First-principles data

VNbIn2O8 (space group P2) was studied in DFT-PBEsol (remark: doubtful), where its hole mass (harmonic mean over directions) equals 1.270 m_e.
Within DFT (r2SCAN), Ca3SrO4 (space group P-43m) (remark: doubtful) is found to have a hole mass (harmonic mean over directions) of 3.298 m_e.
Within DFT (r2SCAN), Cd3MgTe3S (space group Cm) is found to have a hole mass (harmonic mean over directions) of 0.321 m_e, a highest zone-centre vibration of the computed cell of 319.8 cm⁻¹ and an energy of mixing from MgCd3Te4 and MgCd3S4 in the I-42m structure of 18.35 meV/atom.
Within WC, Au3RbS2 (space group P-3m1) is found to have a hole mass (harmonic mean over directions) of 0.554 m_e.
Ba3CaSbTe2Cl (space group Immm) was studied in DFT (r2SCAN), where its hole mass (harmonic mean over directions) equals 0.407 m_e.
Within r2SCAN+rVV10, SnTlCl3 (space group R-3) is found to have a hole mass (harmonic mean over directions) of 1.953 m_e, an elastic constant C11 of 22.02 GPa, an elastic constant C12 of 17.97 GPa, an elastic constant C13 of 6.46 GPa and an elastic constant C33 of 16.48 GPa.
RhRbCs2Cl6 (space group Fm-3m) was studied in DFT-PBEsol, where its hole mass (harmonic mean over directions) equals 3.823 m_e, its shear modulus (Hill average) equals 7.73 GPa, its Young's modulus (Hill average) equals 20.61 GPa, its elastic constant C11 equals 50.40 GPa and its elastic constant C12 equals 5.71 GPa.
Within PBEsol+SOC, Ca2SrTe3 (space group P-3m1) is found to have a hole mass (harmonic mean over directions) of 0.280 m_e.
Within WC, AuSr2N (space group R3m) (remark: doubtful) is found to have a hole mass (harmonic mean over directions) of 2.712 m_e.
In2Sr2Si2PN5 (space group P1) was studied in vdW-DF2 (remark: doubtful), where its hole mass (harmonic mean over directions) equals 1.807 m_e.
Within DFT-PBEsol, Sr2ScSbO6 (space group R-3) (remark: doubtful) is found to have a hole mass (harmonic mean over directions) of 2.292 m_e.
Within HISS, CsClF6 (space group R-3m) (remark: doubtful) is found to have a hole mass (harmonic mean over directions) of 7.250 m_e.
LiHfIrSn (space group F-43m) was studied in DFT-PBEsol, where its hole mass (harmonic mean over directions) equals 0.643 m_e, its shear modulus (Hill average) equals 81.90 GPa, its Young's modulus (Hill average) equals 209.5 GPa, its elastic constant C11 equals 226.5 GPa and its elastic constant C12 equals 123.5 GPa.
Sr2SCl2 (space group R-3m) was studied in rev-vdW-DF2, where its hole mass (harmonic mean over directions) equals 1.187 m_e, its shear modulus (Hill average) equals 11.54 GPa, its Young's modulus (Hill average) equals 29.27 GPa, its elastic constant C11 equals 57.72 GPa and its elastic constant C12 equals 16.06 GPa.
PdRaO3 (space group P6_3mc) was studied in DFT (LDA), where its hole mass (harmonic mean over directions) equals 1.798 m_e.
Within r2SCAN+D4, SrZnO2 (space group R-3m) is found to have a hole mass (harmonic mean over directions) of 1.389 m_e.